Computed values

B11 TiAu by TM → density of states within about 0.2 eV of the Fermi level 0.511 states/eV per atom, mean Fermi velocity 4.015 10⁵ m/s
YPt7 (Fm-3m) by PET-OMAD-S (machine-learned potential) → lowest optical phonon at the zone centre (negative if imaginary) 89.81 cm⁻¹
monoclinic SbSe2 (C2/m), biaxial ε∥ = +2%, (001) plane by evGW0@PBEsol → calculated band gap 1.1 eV
tetragonal Ca3ScAu4 (P4/mmm) by PET-MAD-S 1.6 (machine-learned potential) → bulk modulus 59 GPa